Simulation summary

ordered V$_{3}$Mo$_{1.5}$W$_{0.5}$ [Amm2] by optB88-vdW (remark: doubtful: it includes the strain energy of another functional's geometry) -> energy of mixing ΔE$_{mix}$ (reference states: V$_{3}$W$_{2}$ and V$_{3}$Mo$_{2}$, both in space group I4/mmm) 0.948 meV per atom